Relaxed structures from a DFT study of Cu on In's site at the P core of the Lomer edge dislocation in InP (F-43m)

They can include metastable forms and reference structures, such as a clean host or a free molecule. Learned potentials proposed many of the starting structures, and made any amorphous part.

The defect in the dipole's cell (CuIn279P280, charge +1, net moment 1 μB), relaxed in r2SCAN:
560
Lattice="20.6708 -20.9767 -2.0937 20.6722 20.9767 2.0832 0 0 16.707" pbc="T T T"
In 13.091 -12.514 -0.061
In 20.689 -18.756 -0.008
P 22.852 -17.253 -0.005
P 18.71 -17.212 -0.004
In 21.245 -12.775 -0.008
In 25.39 -12.798 -0.009
In 17.187 -12.66 -0.012
P 23.335 -11.264 -0.008
P 27.547 -11.339 -0.008
P 19.262 -11.206 -0.007
P 11.022 -11.092 0.006
P 15.194 -11.137 -0.015
In 8.931 -6.96 -0.003
In 13.113 -6.96 -0.004
In 17.183 -6.84 -0.004
In 21.199 -6.742 -0.006
In 25.356 -6.729 -0.007
In 29.583 -6.641 -0.008
In 33.805 -6.641 -0.008
P 11.022 -5.603 -0.002
P 6.947 -5.427 -0.001
P 15.098 -5.428 -0.003
P 19.114 -5.23 -0.005
P 23.23 -5.223 -0.006
P 27.413 -5.17 -0.007
P 35.976 -5.17 -0.009
P 31.694 -5.055 -0.008
In 9.658 -1.172 -0.004
In 12.389 -1.173 -0.003
In 1.56 -0.76 -0.001
In 5.712 -0.833 -0.002
In 16.333 -0.833 -0.004
In 20.485 -0.76 -0.005
In 24.699 -0.728 -0.006
In 38.69 -0.728 -0.01
In 28.992 -0.63 -0.007
In 34.397 -0.63 -0.009
P 31.698 4.575 1.899
P 9.103 -2.612 2.037
P 12.942 -2.612 2.039
In 29.626 8.463 2.022
P 20.236 -20.206 2.082
In 23.116 -15.775 2.082
In 18.99 -15.745 2.082
P 25.278 -14.307 2.082
P 21.101 -14.248 2.083
P 17.109 -14.085 2.082
In 19.285 -9.759 2.08
In 23.358 -9.76 2.08
In 27.545 -9.786 2.08
In 11.022 -9.707 2.087
In 15.207 -9.738 2.073
P 8.917 -8.34 2.092
P 13.127 -8.34 2.091
P 17.248 -8.267 2.078
P 25.444 -8.252 2.08
P 21.303 -8.222 2.081
P 29.619 -8.198 2.08
In 11.022 -4.202 2.07
In 7.04 -4.02 2.093
In 15.005 -4.019 2.09
In 18.901 -3.768 2.084
In 23.019 -3.736 2.082
In 27.268 -3.654 2.081
In 36.12 -3.654 2.079
In 31.695 -3.501 2.081
P 5.26 -2.266 2.089
P 16.786 -2.266 2.086
P 20.875 -2.218 2.083
P 25.045 -2.204 2.082
P 38.343 -2.204 2.078
P 29.368 -2.111 2.081
P 34.021 -2.111 2.079
In 8.523 2.036 2.078
In 13.522 2.036 2.077
In 4.208 2.199 2.083
In 17.838 2.199 2.08
In 22.029 2.221 2.081
In 26.142 2.262 2.077
In 37.249 2.262 2.074
In 29.982 2.81 2.08
In 33.41 2.808 2.082
P 11.023 3.238 2.082
P 6.467 3.617 2.09
P 15.578 3.617 2.089
P 19.865 3.724 2.084
P 24.008 3.764 2.084
P 27.843 4.083 2.074
P 35.548 4.082 2.073
In 8.942 8.032 2.086
In 13.104 8.032 2.085
In 17.328 8.179 2.082
In 21.472 8.202 2.081
In 25.53 8.317 2.074
P 11.023 9.62 2.085
P 15.17 9.637 2.084
P 19.382 9.712 2.082
P 23.455 9.771 2.08
P 27.523 9.84 2.07
In 25.534 14.138 2.082
In 17.361 14.247 2.084
In 21.518 14.234 2.083
P 23.602 15.747 2.083
P 19.487 15.754 2.084
In 31.695 5.748 4.078
In 20.699 -18.759 4.172
P 22.86 -17.253 4.171
P 18.726 -17.21 4.171
In 21.255 -12.771 4.17
In 25.395 -12.797 4.171
In 17.205 -12.659 4.17
In 13.119 -12.477 4.16
P 23.342 -11.261 4.171
P 27.55 -11.338 4.169
P 19.273 -11.2 4.172
P 11.022 -11.102 4.175
P 15.223 -11.12 4.171
In 8.941 -6.944 4.176
In 13.103 -6.944 4.174
In 17.186 -6.848 4.168
In 21.2 -6.744 4.17
In 25.356 -6.731 4.169
In 29.583 -6.642 4.169
In 33.805 -6.642 4.168
P 11.022 -5.565 4.174
P 6.94 -5.434 4.175
P 15.104 -5.434 4.173
P 19.115 -5.234 4.17
P 23.231 -5.223 4.17
P 27.412 -5.171 4.169
P 35.976 -5.171 4.167
P 31.694 -5.056 4.169
In 9.538 -1.358 4.173
In 12.507 -1.358 4.175
In 1.569 -0.763 4.176
In 5.723 -0.831 4.175
In 16.322 -0.83 4.172
In 20.476 -0.763 4.171
In 24.693 -0.728 4.168
In 38.696 -0.728 4.165
In 28.982 -0.633 4.167
In 34.407 -0.634 4.166
P 7.995 0.619 4.175
P 14.051 0.618 4.173
P 3.764 0.753 4.175
P 18.282 0.753 4.172
P 22.481 0.771 4.171
P 26.705 0.831 4.169
P 36.685 0.831 4.166
P 30.582 1.388 4.171
P 32.808 1.387 4.172
In 11.023 4.838 4.174
In 6.656 5.122 4.175
In 15.39 5.122 4.173
In 19.601 5.201 4.172
In 23.727 5.231 4.17
In 27.719 5.511 4.161
In 35.671 5.511 4.16
P 8.919 6.462 4.174
P 13.126 6.461 4.173
P 17.439 6.669 4.173
P 21.616 6.729 4.171
P 25.608 6.892 4.168
P 29.618 7.125 4.154
P 33.772 7.126 4.154
In 11.023 11.185 4.173
In 15.172 11.19 4.172
In 19.359 11.216 4.171
In 23.432 11.217 4.167
In 27.51 11.239 4.158
P 17.274 12.724 4.172
P 25.469 12.71 4.164
P 13.098 12.778 4.173
P 21.414 12.755 4.17
In 19.699 17.241 4.172
In 23.816 17.209 4.171
P 21.842 18.759 4.171
P 31.695 4.483 6.238
In 29.598 8.499 6.243
P 20.231 -20.207 6.259
In 23.12 -15.776 6.259
In 18.997 -15.746 6.26
P 25.283 -14.31 6.258
P 21.106 -14.247 6.259
P 17.114 -14.085 6.262
In 19.291 -9.756 6.261
In 23.361 -9.757 6.259
In 27.547 -9.786 6.258
In 11.022 -9.712 6.262
In 15.218 -9.725 6.259
P 8.918 -8.343 6.259
P 13.127 -8.342 6.258
P 17.257 -8.258 6.262
P 25.446 -8.25 6.259
P 21.307 -8.218 6.26
P 29.62 -8.198 6.258
In 11.022 -4.202 6.279
In 7.038 -4.018 6.257
In 15.007 -4.018 6.255
In 18.9 -3.772 6.259
In 23.018 -3.736 6.258
In 27.266 -3.656 6.257
In 36.123 -3.656 6.255
In 31.694 -3.503 6.257
P 9.102 -2.613 6.31
P 12.942 -2.612 6.311
P 5.258 -2.265 6.261
P 16.786 -2.265 6.259
P 20.873 -2.22 6.259
P 25.044 -2.204 6.257
P 38.344 -2.204 6.254
P 29.366 -2.112 6.255
P 34.023 -2.113 6.255
In 8.525 2.035 6.271
In 13.52 2.035 6.269
In 4.214 2.197 6.267
In 17.832 2.197 6.264
In 22.017 2.218 6.26
In 26.116 2.254 6.258
In 37.273 2.254 6.254
In 29.926 2.764 6.259
In 33.463 2.764 6.259
P 11.023 3.237 6.266
P 6.471 3.617 6.259
P 15.574 3.617 6.258
P 19.856 3.724 6.26
P 23.991 3.766 6.26
P 27.816 4.075 6.254
P 35.573 4.075 6.253
In 8.944 8.032 6.263
In 13.103 8.032 6.262
In 17.322 8.18 6.262
In 21.462 8.205 6.259
In 25.512 8.317 6.256
P 11.023 9.621 6.262
P 15.167 9.639 6.261
P 19.375 9.715 6.261
P 23.444 9.777 6.259
P 27.494 9.856 6.256
In 25.531 14.129 6.254
In 17.361 14.245 6.26
In 21.517 14.233 6.259
P 23.602 15.743 6.257
P 19.487 15.753 6.26
In 20.7 -18.759 8.348
P 22.86 -17.253 8.348
P 18.726 -17.211 8.348
In 21.255 -12.772 8.349
In 25.394 -12.797 8.346
P 23.342 -11.261 8.347
P 27.55 -11.338 8.347
P 19.273 -11.201 8.349
P 11.022 -11.101 8.35
In 13.116 -6.957 8.349
In 21.199 -6.742 8.349
In 25.356 -6.73 8.347
In 29.582 -6.641 8.346
In 33.806 -6.642 8.346
P 15.1 -5.426 8.349
P 23.23 -5.222 8.348
P 27.412 -5.17 8.347
P 35.976 -5.171 8.345
P 31.694 -5.056 8.346
In 20.482 -0.763 8.348
In 24.694 -0.731 8.347
In 38.695 -0.731 8.344
In 28.977 -0.643 8.346
In 34.412 -0.643 8.345
P 18.293 0.748 8.349
P 22.485 0.77 8.348
P 26.704 0.829 8.347
P 36.685 0.83 8.344
P 30.579 1.379 8.345
P 32.81 1.379 8.345
In 19.597 5.201 8.349
In 23.719 5.231 8.348
In 27.705 5.501 8.346
In 35.684 5.502 8.345
In 31.694 5.81 8.346
P 17.433 6.666 8.35
P 21.611 6.73 8.348
P 25.602 6.892 8.348
P 29.594 7.132 8.346
P 33.794 7.132 8.346
In 19.357 11.219 8.349
In 23.426 11.22 8.348
In 27.498 11.251 8.344
P 17.271 12.726 8.35
P 25.46 12.719 8.348
P 21.41 12.758 8.349
In 19.7 17.24 8.348
In 23.817 17.205 8.346
P 21.844 18.757 8.347
In 17.202 -12.657 8.352
In 13.119 -12.476 8.365
P 15.22 -11.116 8.353
In 8.928 -6.957 8.35
In 17.181 -6.844 8.354
P 11.022 -5.603 8.35
P 6.944 -5.426 8.351
P 19.113 -5.232 8.351
In 9.656 -1.173 8.351
In 12.386 -1.172 8.352
In 1.563 -0.763 8.352
In 5.713 -0.833 8.353
In 16.332 -0.834 8.35
P 7.927 0.636 8.352
P 14.117 0.635 8.351
P 3.752 0.749 8.353
In 11.023 4.843 8.351
In 6.66 5.114 8.352
In 15.386 5.114 8.35
P 8.919 6.462 8.351
P 13.127 6.462 8.351
In 11.023 11.186 8.351
In 15.171 11.191 8.35
P 13.098 12.779 8.351
P 20.235 -20.205 10.438
In 23.116 -15.775 10.436
In 18.99 -15.745 10.438
P 25.277 -14.307 10.436
P 21.101 -14.248 10.437
P 17.108 -14.085 10.439
In 19.285 -9.759 10.439
In 23.358 -9.76 10.437
In 27.545 -9.786 10.435
In 11.022 -9.707 10.438
P 8.917 -8.34 10.441
P 13.127 -8.34 10.44
P 17.247 -8.267 10.442
P 25.443 -8.252 10.436
P 21.303 -8.221 10.438
P 29.619 -8.199 10.435
In 11.022 -4.202 10.423
In 7.041 -4.02 10.446
In 15.004 -4.019 10.445
In 18.9 -3.767 10.438
In 23.018 -3.735 10.437
In 27.266 -3.655 10.436
In 36.122 -3.655 10.434
In 31.694 -3.503 10.434
P 9.103 -2.612 10.393
P 12.942 -2.612 10.391
P 5.261 -2.266 10.443
P 16.785 -2.266 10.441
P 20.874 -2.217 10.438
P 25.044 -2.203 10.438
P 38.344 -2.203 10.434
P 29.366 -2.112 10.437
P 34.023 -2.112 10.436
In 8.525 2.035 10.433
In 13.521 2.035 10.432
In 4.213 2.198 10.438
In 17.832 2.197 10.435
In 22.017 2.217 10.436
In 26.115 2.253 10.437
In 37.273 2.254 10.434
In 29.926 2.763 10.433
In 33.463 2.764 10.433
P 11.023 3.237 10.436
P 6.471 3.617 10.444
P 15.575 3.617 10.443
P 19.856 3.724 10.437
P 23.99 3.765 10.436
P 27.815 4.075 10.438
P 35.573 4.075 10.437
In 8.943 8.032 10.44
In 13.103 8.032 10.439
In 17.322 8.18 10.437
In 21.462 8.205 10.438
In 25.514 8.32 10.438
In 29.597 8.501 10.448
P 11.023 9.62 10.439
P 15.167 9.638 10.439
P 19.375 9.715 10.437
P 23.443 9.776 10.436
P 27.496 9.861 10.437
In 25.535 14.134 10.44
In 17.362 14.246 10.439
In 21.518 14.234 10.438
P 23.604 15.745 10.438
P 19.487 15.755 10.438
In 15.206 -9.738 10.454
P 31.694 4.482 10.453
In 20.688 -18.755 12.528
P 22.852 -17.253 12.524
P 18.708 -17.211 12.524
In 21.244 -12.774 12.527
In 25.389 -12.798 12.526
In 17.189 -12.662 12.534
P 23.334 -11.264 12.526
P 27.546 -11.339 12.524
P 19.261 -11.205 12.528
P 11.021 -11.092 12.519
P 15.194 -11.142 12.539
In 8.943 -6.947 12.529
In 13.101 -6.946 12.528
In 17.186 -6.843 12.526
In 21.2 -6.743 12.525
In 25.356 -6.73 12.524
In 29.583 -6.642 12.523
In 33.805 -6.642 12.522
P 11.022 -5.565 12.527
P 6.943 -5.434 12.528
P 15.101 -5.434 12.527
P 19.116 -5.23 12.526
P 23.23 -5.223 12.525
P 27.412 -5.171 12.524
P 35.976 -5.171 12.522
P 31.694 -5.056 12.522
In 9.539 -1.357 12.529
In 12.507 -1.357 12.527
In 1.569 -0.761 12.531
In 5.725 -0.83 12.529
In 16.321 -0.83 12.527
In 20.476 -0.762 12.527
In 24.693 -0.727 12.527
In 38.695 -0.727 12.523
In 28.982 -0.633 12.525
In 34.407 -0.633 12.524
P 7.994 0.619 12.529
P 14.051 0.619 12.527
P 3.764 0.753 12.53
P 18.281 0.753 12.526
P 22.481 0.771 12.526
P 26.705 0.831 12.526
P 36.684 0.831 12.522
P 30.581 1.388 12.52
P 32.808 1.388 12.52
In 11.023 4.838 12.528
In 6.655 5.122 12.529
In 15.39 5.122 12.527
In 19.601 5.201 12.526
In 23.727 5.231 12.525
In 27.718 5.511 12.531
In 35.67 5.511 12.53
P 8.919 6.461 12.528
P 13.126 6.461 12.528
P 17.439 6.67 12.527
P 21.616 6.729 12.526
P 25.608 6.892 12.525
P 29.616 7.126 12.537
P 33.771 7.125 12.536
In 11.023 11.185 12.528
In 15.172 11.19 12.527
In 19.359 11.216 12.527
In 23.432 11.218 12.526
In 27.509 11.239 12.539
P 17.274 12.724 12.527
P 25.469 12.711 12.528
P 13.098 12.778 12.527
P 21.414 12.755 12.526
In 19.699 17.242 12.527
In 23.817 17.21 12.526
P 21.843 18.76 12.526
In 13.088 -12.516 12.586
In 31.693 5.748 12.612
P 20.227 -20.206 14.613
In 23.094 -15.774 14.613
In 18.939 -15.742 14.614
P 21.068 -14.253 14.613
P 25.267 -14.313 14.612
P 17.035 -14.095 14.615
In 19.287 -9.758 14.615
In 23.358 -9.759 14.613
In 27.545 -9.786 14.612
In 11.022 -9.717 14.616
In 15.215 -9.729 14.613
P 8.918 -8.342 14.613
P 13.126 -8.342 14.612
P 17.253 -8.26 14.615
P 25.444 -8.252 14.612
P 21.304 -8.22 14.613
P 29.619 -8.198 14.611
In 11.022 -4.202 14.632
In 7.041 -4.02 14.612
In 15.004 -4.02 14.61
In 18.9 -3.767 14.613
In 23.018 -3.735 14.613
In 27.268 -3.654 14.612
In 36.12 -3.654 14.61
In 31.694 -3.501 14.61
P 5.26 -2.266 14.615
P 16.784 -2.266 14.613
P 20.874 -2.218 14.614
P 25.045 -2.204 14.613
P 38.343 -2.204 14.609
P 29.367 -2.111 14.612
P 34.021 -2.111 14.61
In 8.523 2.036 14.624
In 13.523 2.036 14.623
In 4.208 2.199 14.622
In 17.837 2.199 14.618
In 22.029 2.221 14.616
In 26.141 2.262 14.617
In 37.248 2.263 14.614
In 29.98 2.808 14.61
In 33.408 2.809 14.611
P 11.022 3.237 14.62
P 6.467 3.617 14.613
P 15.578 3.617 14.611
P 19.865 3.724 14.613
P 24.008 3.765 14.612
P 27.842 4.083 14.618
P 35.546 4.083 14.617
In 8.942 8.032 14.617
In 13.104 8.031 14.616
In 17.327 8.179 14.617
In 21.472 8.203 14.616
In 25.526 8.315 14.62
P 11.023 9.62 14.617
P 15.17 9.637 14.616
P 19.382 9.712 14.616
P 23.455 9.772 14.615
P 27.519 9.837 14.623
In 25.53 14.134 14.612
In 17.361 14.246 14.615
In 21.517 14.234 14.614
P 23.601 15.746 14.613
P 19.486 15.754 14.614
P 9.102 -2.612 14.664
P 12.942 -2.613 14.663
In 29.624 8.463 14.67
P 31.694 4.575 14.792
P 7.927 0.636 16.705
P 14.118 0.636 16.703
P 3.75 0.749 16.706
P 18.295 0.748 16.702
P 22.489 0.77 16.702
P 26.71 0.827 16.701
P 36.679 0.827 16.697
P 30.582 1.388 16.699
P 32.808 1.388 16.699
In 11.023 4.844 16.704
In 6.651 5.115 16.705
In 15.395 5.114 16.703
In 19.623 5.202 16.702
In 23.778 5.234 16.702
In 27.846 5.543 16.699
In 35.544 5.542 16.699
Cu 31.693 5.731 16.699
P 8.914 6.461 16.705
P 13.131 6.461 16.704
P 17.45 6.663 16.703
P 21.649 6.723 16.702
P 25.682 6.881 16.701
P 29.859 7.03 16.699
P 33.53 7.028 16.7
In 11.023 11.185 16.704
In 15.172 11.191 16.704
In 19.359 11.218 16.703
In 23.43 11.219 16.702
In 27.501 11.248 16.698
P 17.273 12.725 16.703
P 25.463 12.718 16.702
P 13.098 12.778 16.704
P 21.413 12.757 16.702
In 19.699 17.241 16.702
In 23.816 17.209 16.701
P 21.842 18.759 16.701
